InGa7Sb8 (Pmm2), neutral Sb vacancy (V_Sb) (site 4 of 6), relative to the pure elements, supercell of 32 atoms by r2SCAN meta-GGA (remark: doubtful: it includes the strain energy of another functional's geometry) → defect formation energy 3.64 eV
PtPd5 (P-6m2) by DFT (PBEsol) → calculated electronic band gap 0.00 eV
Ag2In2S3Se (C2), Te substituting for S (site 1 of 2), 1 in 12 by rVV10 → calculated HOMO-LUMO gap 0.121 eV
Nb6CuAs2 (P-62m) by MACE-MPA-0 (machine-learned potential) (remark: doubtful: the cell is unstable against strain in DFT) → isotropic shear modulus μ (Hill approximation) 52.39 GPa, aggregate Young's modulus Y (VRH) 142.9 GPa, elastic constant C11 231.2 GPa, elastic constant C12 141.6 GPa, elastic constant C13 146.9 GPa, elastic constant C33 240.8 GPa
CsPS3 (Immm), neutral Cs vacancy (V_Cs), relative to the pure elements, supercell of 40 atoms by PBEsol+D3 (remark: doubtful: it includes the strain energy of another functional's geometry) → defect formation energy 4.64 eV
ZnInGa (P4/nmm) by r2SCAN meta-GGA → a 4.097 angstrom, cell parameter along the c axis 7.023 angstrom, ρ 7.040 g/cm³, average nearest-neighbor distance ⟨dNN⟩ 2.695 angstrom, average distance between In and its 5 nearest neighbours 2.969 angstrom
W6Mo (Fmmm), (100)-oriented surface, 7.9 Å thick layer by HSE06 hybrid DFT → calculated electronic band gap 0.00 eV
MgTiZn2 (Fm-3m), (110)-oriented surface, 11.1 Å thick layer by HSE06 hybrid DFT → calculated electronic band gap 0.00 eV